Q: What does DFT-HSE06 give for Zr substituting for Ta in TaCoNiAl in F-43m (1 in 8) (remark: doubtful: it includes the strain energy of another functional's geometry)?
A: The substitutional energy is -7.69 eV.

Task: estimate the DFT-PBEsol result for a substitutional O impurity at the S site (next to 2 Mo and 1 W) in W2TiMoS8 in #25 (1 in 32).
Answer: mean density of states in a window of roughly ±0.4 eV centred on E_F 0.276 states/eV per atom

Task: estimate the r2SCAN+D3(BJ) result for a two-dimensional crystal of AsNbO4 in #2 (2 layers).
Answer: cleavage energy 0.28 J m⁻²

Q: What does DFT-r2SCAN give for a substitutional C impurity at the N site (site 2 of 2) in TaCrN in #157 (1 in 9)?
A: The mean density of states in a window of roughly ±0.4 eV centred on E_F is 0.658 states/eV per atom.

Q: What does rev-vdW-DF2 give for a substitutional Sb impurity at the Zn site in Ti2ZnN in #194 (1 in 8)?
A: The mean density of states in a window of roughly ±0.4 eV centred on E_F is 0.499 states/eV per atom.

Task: estimate the DFT-r2SCAN result for a neutral vacancy on the B sublattice in MgRh3B in #221 (35-atom cell).
Answer: mean density of states in a window of roughly ±0.4 eV centred on E_F 0.814 states/eV per atom

Task: estimate the DFT-PBEsol result for the (100) facet of Sc4GeO8 in #12 (10.1 Å film).
Answer: surface energy per unit area 1.15 J m⁻²

Q: What does DFT-PBEsol give for the (110) facet of Mn3Au4 in #139 (11.7 Å film) (remark: not the ground state)?
A: The theoretical band gap E_g is 0.00 eV.